Simulation summary

When PbSn4S5 [I4] is calculated with MACE-MPA-0 (machine-learned potential), the E_f is -0.4 eV/atom.